With transition-state theory on optB88-vdW//r2SCAN+rVV10, we obtain for hydridodimethylaluminium adsorbed on a full inhibitor layer of aniline (bound by aniline → C6H6N* + ½ H2; 4.5 per nm²) on clean TiN(100) surface (surface cell area 1.78 nm²) (remark: not checked against measurements; with estimated vibrations) a log10 of the first-order rate constant for molecular desorption in s⁻¹ at 150 °C of 12.5.

Calculations on the reaction C10H23Si* + H2 → C10H24Si + H* at a full inhibitor layer of (dimethylamino)dimethyl(octyl)silane (bound by SiMe2(nOct)(NMe2) + H* → SiC10H23* + C2H7N; 0.7 per nm²) on SiOCH, modeled as methylated amorphous SiO2 with 2.8 Si-CH3 and 1.4 OH per nm² (lateral cell area 1.45 nm², under 10 Pa of gas) with transition-state theory on r2SCAN+rVV10 (remark: this method missed its lab check on layers' densities and losses; crowded by its periodic images; one patch of a glass that a learned potential made; the slab may have a lower form) yield an Arrhenius activation energy of the surface reaction starting from the adsorbed state at 250 °C of 2.61 eV, a base-10 logarithm of the Arrhenius A factor for reaction from the adsorbed precursor state in s⁻¹ at 250 °C of 11.0, a lg(k/s⁻¹) for the reaction starting from the adsorbed state, 250 °C of -14.1, a log10(k_rev/s⁻¹) at 250 °C of -2.9 and a base-10 logarithm of the reactive sticking coefficient, 250 °C of -27.2.

Calculations on the reaction O-H* + MoCp2H2 → O-MoH(C5H5)2* + H2 (MoCp2H2 = bis(cyclopentadienyl)dihydridomolybdenum) on a-HfO2 (6.7 OH/nm²) (surface cell area 1.19 nm²) with HSE06-D3(BJ)//r2SCAN+rVV10 (remark: r2SCAN+rVV10 missed its lab check on barriers; one patch of a glass that a learned potential made) yield a reaction barrier from the adsorbed state of 2.40 eV and a ΔE_TS (vs. separated reactants) of 0.79 eV.

With transition-state theory on optB88-vdW//r2SCAN+rVV10, we obtain for the reaction Hf(NMe2)4 → Hf(NMe2)3* + NMe2* (Hf(NMe2)4 = tetrakis(dimethylamido)hafnium) at a full inhibitor layer of aniline (bound by aniline → C6H6N* + ½ H2; 2.7 per nm²) on bare tungsten(110) (lateral cell area 1.48 nm², under 10 Pa of gas) (remark: not checked against measurements; the inhibitors move aside, over an unknown barrier; the product can fall back, so it assumes a further step that takes 1 s; with estimated vibrations) a log10 of the net rate per site in s⁻¹ at 150 °C, ignoring competing reactions of -16.8, a log10 of the net rate per site in s⁻¹ at 250 °C, ignoring competing reactions of -15.8 and a log10 of the net rate per site in s⁻¹ at 350 °C, ignoring competing reactions of -16.3.

With optB88-vdW//r2SCAN+rVV10, we obtain for dicarbonyl(cyclopentadienyl)cobalt adsorbed on a full inhibitor layer of acetic acid (bound by AcOH → C2H3O2* + ½ H2; 6.7 per nm²) on bare copper(111) (surface cell area 1.48 nm²) (remark: not checked against measurements) a molecular ΔE_ads (negative for binding) of -0.57 eV.

Calculations on the reaction TiBr4 → TiBr3* + Br* at a full inhibitor layer of (dimethylamino)trimethylsilane (bound by SiMe3(NMe2) → SiC5H14N* + ½ H2; 1.9 per nm²) on bare Ru(0001) (1.57 nm² cell, gas at 10 Pa) with transition-state theory on rev-vdW-DF2//r2SCAN+rVV10 (remark: not checked against measurements; from a constrained structure, not a true saddle; the adsorbed precursor is ionized, so this holds only at about one per cell; the inhibitors move aside, over an unknown barrier; the product can fall back, so it assumes a further step that takes 1 s; the top may be a constrained point on the way into the layer; with estimated vibrations) yield a log10 of the net rate per site in s⁻¹ at 250 °C, ignoring competing reactions of 1.3, a log10 of the net rate per site in s⁻¹ at 400 °C, ignoring competing reactions of 1.0 and a log10 of the net rate per site in s⁻¹ at 550 °C, ignoring competing reactions of 0.1.

Calculations on the reaction Ru(PhEt)(Et-chd·H)* + H2 → RuH(PhEt)(Et-chd·H)* + H* (with that H on an atom that held the fragment) on β-Si3N4(0001) with 6.0 OH and 6.0 NH per nm², carrying the product of O-H* + Ru(PhEt)(Et-chd) → O-Ru(PhEt)(Et-chd·H)* (surface cell area 1.50 nm²) with ωB97M-V//r2SCAN+rVV10 (remark: not checked against measurements; a product has no bond to the surface, and might desorb; other bonds change too; the slab has a lower form) yield an E(adsorbed products) − E(separated reactants) of -0.76 eV.